When RbCa₂Mo₂ReO₁₂ (C2/c, monoclinic) is calculated with r²SCAN, the density ρ is 3.25 g/cc, the ΔE vs. competing phases is 71 meV atom⁻¹ and the cohesive energy per atom is 5.66 eV per atom.
We ran BEEF-vdW on Tm₄Ir₃Pt₉ (Pm3̄m, cubic) and found that its density ρ is 18.16 g/cc, its ΔE vs. competing phases is 47 meV atom⁻¹ and its density of states at the Fermi level is 0.86 per eV per atom.
We ran r²SCAN on Zr₁₉TiSb₁₂N₃Te (P312, trigonal) and found that its density ρ is 7.65 g/cc, its cohesive energy per atom is 5.44 eV per atom and its density of states at the Fermi level is 0.397 per eV per atom.
When Rb₆V₂O₇(O₂) (P2₁, monoclinic) is calculated with r²SCAN, the density ρ is 3.89 g/cc, the ΔE vs. competing phases is 31 meV atom⁻¹ and the cohesive energy per atom is 4.50 eV per atom.